Simulation summary

hydroxylated (-111) surface of monoclinic HfO2 with 2.3 terminal and 2.3 bridging OH groups per nm², surface O atom (bonded to 3 Hf, and to Co of the adsorbate; 1.2 Å below the adsorbate-free surface's top heavy atom) beside the adsorbed product of the step Co(CO)3(NO) → Co(CO)2(NO)* + CO, coverage 0.76 per nm² | r2SCAN ΔSCF on r2SCAN+rVV10 geometries (remark: its lab check passed, but had no case like this; the product may have lower forms; less sure, as electrons probably drifted into a level that the hole pulls down) | core-level O 1s binding energy (from the vacuum level of the adsorbate-free surface, calibrated to one measured line): 535.66 eV | core-level O 1s binding-energy shift (relative to the substrate's own line): 0.45 eV | final-state (screening) part of the O 1s shift (relative to the substrate's own line): -0.06 eV
alpha-quartz SiO2 (P3_221, trigonal), Hf–Li complex (Hf_Si–Li_i), charge 0, spin 1/2, about C2 symmetry, nucleus: O with 2 Si at 1.62 to 1.63 Å, 3.49 Å from the atom with the most spin, mean of 2 alike | HSE (remark: this charge is never the stable one) | net p spin on the atom (in its PAW sphere): 0.003 electrons
H-transfer step from adsorbed CH3CHCHCH2 to the Rh(100) surface, CH3CHCHCH2* → CH2CHCHCH2* + H* | optB88-vdW//rev-vdW-DF2 (remark: not checked against measurements) | reaction energy (each species adsorbed separately): -0.37 eV
a-Si2N2O slab carrying 1.7 NH2, 3.4 OH and 3.4 NH per nm² of surface, etch step (*NH)2(*O)Si(OH) + HF(g) → (*NH)2SiF(OH) + *OH (HF breaking the Si-O back bond), at the Si that starts bonded to O at 1.62, O at 1.66, N at 1.70 and N at 1.73 Å, whose 1.66 Å bond breaks, 1.18 nm² cell | r2SCAN+rVV10 (remark: this method missed its lab check on barriers; a higher saddle may lie on the way; its edge-sharing tetrahedra may be unusually reactive; one patch of a glass that a learned potential made; one site of one small amorphous model; the surface is metastable, as it has a lower form) | activation barrier (from the adsorbed state): 1.79 eV | transition-state energy (relative to the separated reactants): 0.86 eV
diamond cubic Si (Fd-3m), Ga on Si's site next to interstitial Ni, charge 0, spin 1/2, about Cs symmetry, nucleus: Si with 1 Ni at 2.31 Å and 4 Si at 2.35 to 2.46 Å, 2.31 Å from the atom with the most spin | HSE | net spin on the atom (in its Voronoi cell): 0.071 electrons | net s spin on the atom (in its PAW sphere): 0.002 electrons | net p spin on the atom (in its PAW sphere): 0.033 electrons | net d spin on the atom (in its PAW sphere): -0.002 electrons